Simulation summary

We ran LC-ωPBE-D3(BJ)/SMD//B3LYP-D4 on Si–O bond cleavage in SiF$_3$-OSiH$_3$ (a cluster model of SiO$_2$) by NH$_3$ in aqueous solution (extra explicit waters: 3, etchant: 1 M, mechanism: associative) (remark: this method missed its lab check) and found that its ΔG(isolated reactants → Si–O cleavage TS4) at 25 °C is 21.5 kJ/mol and its free energy of the product complex with respect to the isolated reactants at 25 °C is -1.6 kJ/mol.

We ran LC-ωPBE-D3(BJ)/SMD//B3LYP-D4 on the reaction of NH$_2$OH, via its O atom, with the SnO$_2$ cluster model Sn(OH)$_3$-OSn(OH)$_3$ that breaks the Sn–O bond in aqueous solution (with 3 extra explicit water molecules and 1 M etchant, route where the new group first attaches to the metal) (remark: this method missed its lab check; no saddle was found, so a constrained structure stands in for it; includes the metal's uptake of water; the metal may hold too few waters; forms with a further bridge, which can be much lower, were left out) and found that its ΔG(isolated reactants → Sn–O cleavage TS4) at 25 °C is -46.8 kJ/mol.

We ran LC-ωPBE-D3(BJ)/SMD//B3LYP-D4 on the aqueous cleavage of the Si-Si bond of SiH3-SiH3 (a cluster model of silicon) by water (helped by ethylenediamine) (extra explicit waters: 3, etchant: 1 M, mechanism: associative) (remark: this method missed its lab check) and found that its ΔG(TS4) vs. separated reactants (2 H transfers, 25 °C) is 76.7 kJ/mol and its free energy of the product complex with respect to the isolated reactants at 25 °C is -51.2 kJ/mol.

When Ta-O bond breaking by H$_2$O$_2$(aq), without O-O scission, in Ta$_2$O$_5$ modeled as a TaO(OH)$_2$-OTaO(OH)$_2$ cluster (with 3 extra explicit water molecules and 1 M etchant, route where the new group first attaches to the metal) is calculated with PBE0-D3(BJ)/SMD//B3LYP-D4 (remark: this method missed its lab check; includes the metal's uptake of water; the metal may hold too few waters; forms with a further bridge, which can be much lower, were left out), the ΔG(TS4) vs. separated reactants (2 H transfers, 25 °C) is -36.7 kJ/mol, the Gibbs energy of the fourth intermediate relative to the separated reactants (with the bond whole and a new group other than water on the metal, 25 °C) is -69.1 kJ/mol, the relative Gibbs energy of transition state 5 (Ta–O scission, 25 °C, separated reactants = 0) is -28.6 kJ/mol and the free energy of the product complex with respect to the isolated reactants at 25 °C is -48.3 kJ/mol.

We ran PBE0-D3(BJ)/SMD//B3LYP-D4 on the aqueous cleavage of the Hf-N bond of Hf(NH2)3-NHHf(NH2)3 (a cluster model of a nitrogen-rich nitride of Hf) by HF2⁻ (with 3 extra explicit water molecules and 1 M etchant, route where the new group first attaches to the metal) (remark: this method missed its lab check; includes the metal's uptake of water; the metal may hold too few waters; forms with a further bridge, which can be much lower, were left out) and found that its ΔG(isolated reactants → Hf–N cleavage TS4) at 25 °C is -344.8 kJ/mol and its free energy of the product complex with respect to the isolated reactants at 25 °C is -392.7 kJ/mol.

When the aqueous cleavage of the Ge-N bond of Ge(OH)3-NHGeH3 (a cluster model of germanium oxynitride) by F⁻ (extra explicit waters: 3, etchant: 1 M, mechanism: associative) is calculated with LC-ωPBE-D3(BJ)/SMD//B3LYP-D4 (remark: this method missed its lab check), the ΔG(isolated reactants → Ge–N cleavage TS4) at 25 °C is 53.8 kJ/mol and the free energy of the product complex with respect to the isolated reactants at 25 °C is 17.5 kJ/mol.

We ran LC-ωPBE-D3(BJ)/SMD//B3LYP-D4 on the reaction of the F⁻ anion with B(OH)$_2$–NHSiH$_3$ (model compound for SiBN) that cleaves the B–N linkage in water (extra explicit waters: 3, etchant: 1 M, mechanism: associative) (remark: this method missed its lab check) and found that its ΔG(isolated reactants → B–N cleavage TS4) at 25 °C is 73.8 kJ/mol and its free energy of the product complex with respect to the isolated reactants at 25 °C is 17.8 kJ/mol.

We ran r2SCAN-D4/SMD//B3LYP-D4 on the Si-N hydrolysis step in acidic wet etching of SiCN (modeled by the Si(CH$_3$)(NH$_2$)$_2$-NHSiH$_3$ cluster) with aqueous H$_3$O⁺ (extra explicit waters: 3, etchant: 1 M, mechanism: associative) (remark: this method missed its lab check) and found that its ΔG(isolated reactants → Si–N cleavage TS4) at 25 °C is -39.1 kJ/mol and its free energy of the product complex with respect to the isolated reactants at 25 °C is -108.7 kJ/mol.

We ran ωB97M-V/C-PCM//B3LYP-D4 on the Si-N cleavage reaction in silicon nitride wet etching by aqueous HF$_2$⁻ (model cluster SiF$_3$-NH$_2$) (extra explicit waters: 3, etchant: 1 M, mechanism: associative) (remark: this method missed its lab check) and found that its ΔG(separated reactants → TS4) at 25 °C (H transfer with Si–N bond breaking) is -35.4 kJ/mol and its free energy of the product complex with respect to the isolated reactants at 25 °C is -99.1 kJ/mol.

We ran ωB97M-V/C-PCM//B3LYP-D4 on the aqueous cleavage of the Si-N bond of Si(NH2)2F-NHSiH3 (a cluster model of silicon nitride) by HF2⁻ (6 further explicit waters, etchant at 1 mol/L, associative path) (remark: this method missed its lab check) and found that its ΔG(isolated reactants → Si–N cleavage TS4) at 25 °C is 25.2 kJ/mol and its free energy of the product complex with respect to the isolated reactants at 25 °C is -53.0 kJ/mol.

We ran PBE0-D3(BJ)/SMD//B3LYP-D4 on the attack of HF$_2$⁻(aq) that breaks the Hf–O bond of Hf(OH)$_3$-OSi(OH)$_3$ (a cluster representing hafnium silicate) (with 3 extra explicit water molecules and 1 M etchant, route where the new group first attaches to the metal) (remark: this method missed its lab check; no saddle was found, so a constrained structure stands in for it; includes the metal's uptake of water; the metal may hold too few waters; forms with a further bridge, which can be much lower, were left out) and found that its ΔG(isolated reactants → Hf–O cleavage TS4) at 25 °C is -52.7 kJ/mol.

We ran r2SCAN-D4/SMD//B3LYP-D4 on the combined attack of HF and H$_3$O⁺ on a Zr(OH)$_2$F-OZr(OH)$_3$ cluster representing ZrO$_2$ with Zr–O bond rupture in aqueous medium (3 more waters included explicitly, 1 mol dm⁻³ etchant with its components already associated, metal first takes up the new ligand) (remark: this method missed its lab check; includes the metal's uptake of water; the metal may hold too few waters; forms with a further bridge, which can be much lower, were left out) and found that its ΔG(isolated reactants → Zr–O cleavage TS4) at 25 °C is -110.1 kJ/mol and its free energy of the product complex with respect to the isolated reactants at 25 °C is -125.4 kJ/mol.

We ran LC-ωPBE-D3(BJ)/SMD//B3LYP-D4 on Ge–S bond oxidation in GeH$_2$(OH)-SGeH$_3$ (GeS$_2$ cluster model) by aqueous H$_2$O$_2$ (stepwise oxidation mechanism, 3 additional explicit waters, etchant concentration 1 mol/L) (remark: this method missed its lab check) and found that its ΔG(separated reactants → TS4) at 25 °C (H transfer with Ge–S bond breaking) is -88.9 kJ/mol and its free energy of the product complex with respect to the isolated reactants at 25 °C is -156.2 kJ/mol.

We ran r2SCAN-D4/SMD//B3LYP-D4 on aqueous Si–N bond cleavage in SiF$_3$-N(SiH$_3$)$_2$ (Si3N4 cluster model) by H2O with the assistance of H$_3$PO$_4$ (extra explicit waters: 3, etchant: 1 M, mechanism: associative) (remark: this method missed its lab check) and found that its ΔG(isolated reactants → Si–N cleavage TS4) at 25 °C is 10.3 kJ/mol and its free energy of the product complex with respect to the isolated reactants at 25 °C is -16.6 kJ/mol.

When the reaction of the F⁻ anion with SiF$_3$–OSi(OSiH$_3$)$_3$ (model compound for SiO$_2$) that cleaves the Si–O linkage in water (extra explicit waters: 3, etchant: 1 M, mechanism: associative) is calculated with LC-ωPBE-D3(BJ)/SMD//B3LYP-D4 (remark: this method missed its lab check), the ΔG(isolated reactants → Si–O cleavage TS4) at 25 °C is 1.8 kJ/mol and the free energy of the product complex with respect to the isolated reactants at 25 °C is -25.3 kJ/mol.

We ran ωB97M-V/C-PCM//B3LYP-D4 on Si–N bond cleavage in Si(NH$_2$)$_3$-NHSi(CH$_3$)$_3$ (a cluster model of SiCN) by HF in aqueous solution (extra explicit waters: 3, etchant: 1 M, mechanism: associative) (remark: this method missed its lab check) and found that its ΔG(isolated reactants → Si–N cleavage TS4) at 25 °C is -2.3 kJ/mol and its free energy of the product complex with respect to the isolated reactants at 25 °C is -66.2 kJ/mol.